DFT results

RPBE at r2SCAN's lattice gives the Si_Al-La_Al complex in corundum (aluminium oxide) (charge -1, C1 symmetry, atom: the defect's Si, with 3 O as neighbours) a single-atom (Einstein) wavenumber (stiffest axis, with all other atoms held) of 579 cm-1.